Simulation summary

monoclinic HfO2 (space group P21/c), Si on Hf's site next to interstitial Li, in its lowest form at each charge
functional: DD-r2SCAN
remark: not checked against measurements
(+/-) transition level above the valence band: 5.14 eV
pressure coefficient of ε(+1/-1) − EV: 49 meV/GPa
pressure coefficient of the depth of the (+1/-1) charge transition level below the conduction band edge: -41 meV/GPa

orthorhombic ordered Mg₀.₅Zn₀.₅O (space group Pmc2₁, #26), interstitial copper atom, an ordered alloy
functional: DD-RSH-CAM
remark: a lower state may be missing; less sure for a partly filled d or f shell; a charge may not be stable; the host's gap may be too wide; this method missed its lab check
(3+/2+) triple donor level above the valence band: 0.07 eV
(3+/2+) triple donor level below the conduction band: 5.66 eV

rhombohedral barium titanate, ruthenium-on-titanium substitution
functional: DFT-HSE06
remark: less sure for a partly filled d or f shell; the host's gap is unsure
acceptor ionization energy (0/-): 2.45 eV
(0/-) acceptor level below the conduction band: 1.71 eV
(-/2-) double acceptor level above the valence band: 2.84 eV
(-/2-) double acceptor level below the conduction band: 1.32 eV

interstitial W in amorphous Si₃N₄, mean over cells' lowest sites
functional: r2SCAN+rVV10 on r2SCAN geometries
remark: not checked against measurements; a learned potential made the glass; the guest binds to a flaw of the glass in some cells
(4+/3+) transition level above the valence band: 0.09 eV
(3+/2+) triple donor level above the valence band: 0.49 eV
(2+/+) double donor level above the valence band: 1.27 eV
(+/0) donor level above the valence band: 1.44 eV

beta-Si3N4 (space group P63/m), Ti on Si's site next to a vacancy of N, on the N site with 3 Si neighbours at a mean 1.73 Å, net spin 0 μB at charge +3 and 1 μB at charge +2, in a metastable form at charge +3
functional: HISS
remark: one charge is never the lowest (negative U); this method missed its lab check
(3+/2+) triple donor level above the valence band: 0.78 eV
(3+/2+) triple donor level below the conduction band: 5.85 eV

CuAu-ordered GaAlAs2 (space group P-4m2), Re on Al's site, an ordered alloy
functional: r2SCAN with HSE06 band edges
remark: spin-orbit coupling matters here, and is left out; less sure for a partly filled d or f shell; a charge may not be stable
(2+/+) double donor level above the valence band: 0.12 eV
(2+/+) double donor level below the conduction band: 1.72 eV
acceptor ionization energy (0/-): 1.77 eV
(0/-) acceptor level below the conduction band: 0.08 eV

4H-silicon carbide (space group P6₃mc, #186), scandium-on-silicon substitution next to an interstitial fluorine atom, in its lowest form at each charge
functional: DFT-HSE06
remark: not checked against measurements
(+/0) donor level above the valence band: 0.46 eV
pressure coefficient of ε(+1/0) − EV: 7 meV/GPa
pressure coefficient of the depth of the (+1/0) charge transition level below the conduction band edge: -4 meV/GPa

Aurivillius-phase strontium bismuth tantalate (space group Cmc2₁, #36), interstitial manganese atom
functional: r2SCAN with HSE06 band edges
remark: a lower state may be missing; less sure for a partly filled d or f shell; the host's gap is unsure
(2+/+) double donor level above the valence band: 3.36 eV
(2+/+) double donor level below the conduction band: 0.40 eV

magnesium oxide, nitrogen-on-oxygen substitution, net spin 1 μB at charge 0 and 0 μB at charge -1
functional: DD-r2SCAN
acceptor ionization energy (0/-): 3.68 eV
(0/-) acceptor level below the conduction band: 4.94 eV

gallium phosphide, molybdenum-on-gallium substitution, net spin 1 μB at charge 0 and 0 μB at charge -1
functional: HISS
remark: this method missed its lab check
acceptor ionization energy (0/-): 1.74 eV
(0/-) acceptor level below the conduction band: 0.80 eV

baddeleyite (zirconia), interstitial carbon atom, net spin 0 μB at charge +4 and 1 μB at charge +3, in a metastable form at charge +3
functional: DFT-r2SCAN
remark: one charge is never the lowest (negative U); this method missed its lab check
(4+/3+) transition level above the valence band: 2.31 eV
(4+/3+) transition level below the conduction band: 1.84 eV

β-Ga2O3 (space group C2/m), N on O's site next to a vacancy of O, on the O site with 4 Ga neighbours at a mean 2.01 Å and the O site with 3 Ga neighbours at a mean 1.87 Å, net spin 1 μB at charge 0 and 0 μB at charge -1, in a metastable form at charge 0
functional: DFT-HSE06
remark: one charge is never the lowest (negative U)
acceptor ionization energy (0/-): 2.29 eV
(0/-) acceptor level below the conduction band: 1.92 eV

rhombohedral YOF (space group R-3m), K on Y's site
functional: r2SCAN with HSE06 band edges
remark: the carriers may be the host's own; a charge may not be stable; the host's gap may be too narrow; the carriers probably lie mostly on the host's atoms
(2+/+) double donor level above the valence band: 0.62 eV
(2+/+) double donor level below the conduction band: 6.02 eV

Ru_i (intralayer) in free-standing monolayer 2H-MoS₂
functional: dielectric-dependent range-separated hybrid r2SCAN
remark: the same atoms are lower as another defect; such values missed their lab check
(+/0) donor level above the valence band: 0.74 eV
donor ionization energy (+/0): 2.01 eV
defect level ε(+1/0) with respect to the vacuum level: -5.92 eV
acceptor ionization energy (0/-): 2.96 eV
(0/-) acceptor level below the conduction band: -0.21 eV
defect level ε(0/-1) with respect to the vacuum level: -3.70 eV

trigonal tellurium (space group P3₁21, #152), interstitial iron atom
functional: r2SCAN+rVV10 with HSE06 band edges
remark: an unsure finite-size correction; a lower state may be missing; spin-orbit coupling matters here, and is left out; less sure for a partly filled d or f shell; this method missed its lab check
(+/0) donor level above the valence band: 0.59 eV
donor ionization energy (+/0): 0.03 eV

zinc selenide, selenium interstitial, in its lowest form at each charge
functional: DFT-r2SCAN
remark: not checked against measurements
(+/0) donor level above the valence band: 0.14 eV
pressure coefficient of ε(+1/0) − EV: -23 meV/GPa
pressure coefficient of the depth of the (+1/0) charge transition level below the conduction band edge: 88 meV/GPa

θ-alumina (space group C2/m, #12), nitrogen-on-oxygen substitution, on the O site with 3 Al neighbours at a mean 1.83 Å, net spin 0 μB at charge +3 and 1 μB at charge +2
functional: DFT-HSE06
remark: it has rearranged away from the named sites; the same atoms are lower as another defect
(3+/2+) triple donor level above the valence band: 0.43 eV
(3+/2+) triple donor level below the conduction band: 6.15 eV

inverse spinel zinc orthostannate (space group P4₁22, #91), palladium-on-zinc substitution, on the 4a site with 6 O neighbours at a mean 2.13 Å
functional: r2SCAN with HSE06 band edges
remark: less sure for a partly filled d or f shell; the host's gap may be too narrow
(2+/+) double donor level above the valence band: 1.82 eV
(2+/+) double donor level below the conduction band: 1.45 eV
(+/0) donor level above the valence band: 2.79 eV
donor ionization energy (+/0): 0.48 eV

alpha-tellurium dioxide (space group P4₁2₁2, #92), gold-on-tellurium substitution
functional: G0W0@r2SCAN + r2SCAN relaxation energies
remark: spin-orbit coupling matters here, and is left out; less sure for a partly filled d or f shell; the host's gap may be too narrow; not converged with the cell's size; not checked against measurements
(+/-) transition level above the valence band: 1.11 eV
(-/2-) double acceptor level above the valence band: 2.38 eV
(2-/3-) triple acceptor level above the valence band: 2.69 eV

α-quartz germanium dioxide, copper-on-germanium substitution
functional: DFT-HSE06
remark: less sure for a partly filled d or f shell; the host's gap may be too narrow; not converged with the cell's size; this method missed its lab check
(-/2-) double acceptor level above the valence band: 3.99 eV
(-/2-) double acceptor level below the conduction band: 1.60 eV

Mg3CdTe4 (space group P-43m), Na on Mg's site, an ordered alloy
functional: r2SCAN+rVV10 with HSE06 band edges + a polaron self-interaction correction
remark: spin-orbit coupling matters here, and is left out; not converged with the cell's size; the host's gap may be too narrow; this method missed its lab check
acceptor ionization energy (0/-): 0.68 eV
(0/-) acceptor level below the conduction band: 2.08 eV

cubic ordered Ga₀.₇₅Al₀.₂₅P (space group P4̄3m, #215), fluorine-on-phosphorus substitution, an ordered alloy
functional: DD-RSH-CAM
remark: a charge may not be stable
(0/2-) transition level above the valence band: 2.20 eV
(0/2-) transition level below the conduction band: 0.18 eV

interstitial Co in amorphous Sc₂O₃, mean over cells' lowest sites
functional: DD-PBE0 on r2SCAN geometries
remark: not checked against measurements; a learned potential made the glass
(3+/2+) triple donor level above the valence band: 1.96 eV
(2+/+) double donor level above the valence band: 3.69 eV
(+/0) donor level above the valence band: 4.55 eV

interstitial Ti in amorphous Al₃O₃N, mean over cells' lowest sites
functional: DFT-r2SCAN
remark: not checked against measurements; a learned potential made the glass; charge or spin leaves the guest in some cells
(2+/+) double donor level above the valence band: 2.62 eV
(+/0) donor level above the valence band: 3.06 eV

HfZrO4 (space group P-1), Rh on Zr's site, an ordered alloy
functional: r2SCAN with HSE06 band edges
remark: less sure for a partly filled d or f shell; the host's gap may be too narrow
(-/3-) transition level above the valence band: 4.06 eV
(-/3-) transition level below the conduction band: 1.32 eV

tetragonal hafnium silicate (space group I4₁/amd, #141), lanthanum-on-hafnium substitution next to an oxygen vacancy defect, in its lowest form at each charge
functional: DD-r2SCAN
remark: not checked against measurements
(-/2-) double acceptor level above the valence band: 7.45 eV
pressure coefficient of ε(-1/-2) − EV: 12 meV/GPa
pressure coefficient of the depth of the (-1/-2) charge transition level below the conduction band edge: 13 meV/GPa

germanium, nitrogen at a substitutional site next to an interstitial oxygen atom, net spin 1 μB at charge 0 and 0 μB at charge -1
functional: HISS
remark: this method missed its lab check
acceptor ionization energy (0/-): 0.58 eV
(0/-) acceptor level below the conduction band: 0.49 eV

1T-hafnium disulfide, lithium-on-hafnium substitution
functional: r2SCAN+rVV10 with HSE06 band edges
remark: a charge may not be stable
(+/-) transition level above the valence band: 0.19 eV
(+/-) transition level below the conduction band: 1.67 eV

indium phosphide, silver-on-indium substitution, net spin 1 μB at charge -1 and 0 μB at charge -2
functional: DFT-r2SCAN
remark: this method missed its lab check
(-/2-) double acceptor level above the valence band: 0.53 eV
(-/2-) double acceptor level below the conduction band: 0.50 eV

cubic boron arsenide (space group F4̄3m, #216), titanium-on-boron substitution
functional: DFT-HSE06
remark: less sure for a partly filled d or f shell; this method missed its lab check
acceptor ionization energy (0/-): 1.33 eV
(0/-) acceptor level below the conduction band: 0.50 eV

cubic SrTiO3 (space group Pm-3m), Ir on Ti's site
functional: DD-RSH-CAM
remark: spin-orbit coupling matters here, and is left out; less sure for a partly filled d or f shell; a charge may not be stable
(+/0) donor level above the valence band: 2.08 eV
donor ionization energy (+/0): 2.19 eV
acceptor ionization energy (0/-): 2.27 eV
(0/-) acceptor level below the conduction band: 2.00 eV

rutile (titanium dioxide), mercury-on-titanium substitution, net spin 1 μB at charge +1 and 0 μB at charge 0
functional: HISS
remark: one charge is never the lowest (negative U); depends on the cell's size; this method missed its lab check
(+/0) donor level above the valence band: 1.29 eV
donor ionization energy (+/0): 2.86 eV